Calculated properties

Compound; Space group; Theory; Rigidity modulus [GPa]; Young's modulus [GPa]; Negative ratio of transverse to axial strain; Mass density [g/cm^3]; Inverse volume compressibility [GPa]; Universal anisotropy index A^U
intermetallic HfRhPdCu; Pmmm, #47; r²SCAN; 87.6; 229; 0.31; 12.6; 195; 0.38